Simulation summary

1. HfNbSeTe3 (Pm): PBEsol+DMFT maximum dynamically screened moment of a d shell in the paramagnetic state 0.289 μB, max. d-shell μ_inst 1.775 μB, quasiparticle mass enhancement factor m*/m_b 1.153
2. PdAgCuS4 (Imma), at 3 GPa: PBEsol+DMFT maximum dynamically screened moment of a d shell in the paramagnetic state 0.044 μB, max. d-shell μ_inst 0.995 μB, quasiparticle mass enhancement factor m*/m_b 1.022
3. FePd2Ni (I4/mmm): PBEsol+DMFT maximum dynamically screened moment of a d shell in the paramagnetic state 2.852 μB, max. d-shell μ_inst 2.985 μB
4. VAu5Ag2 (I4/mmm): PBEsol+DMFT maximum dynamically screened moment of a d shell in the paramagnetic state 3.056 μB, max. d-shell μ_inst 3.290 μB
5. MnFe2Cd (P4/mmm): PBEsol+DMFT maximum dynamically screened moment of a d shell in the paramagnetic state 3.303 μB, max. d-shell μ_inst 3.499 μB
6. CsMnOSe (P4/nmm), on the lattice of TlMnOSe: PBEsol+DMFT maximum dynamically screened moment of a d shell in the paramagnetic state 4.196 μB, max. d-shell μ_inst 4.305 μB
7. InPd4BiSb2 (Cm), Cm ordering: PBEsol+DMFT maximum dynamically screened moment of a d shell in the paramagnetic state 0.019 μB, max. d-shell μ_inst 0.715 μB, quasiparticle mass enhancement factor m*/m_b 1.014
8. RuNi3Cu3 (I4mm): PBEsol+DMFT maximum dynamically screened moment of a d shell in the paramagnetic state 0.296 μB, max. d-shell μ_inst 1.579 μB, quasiparticle mass enhancement factor m*/m_b 1.933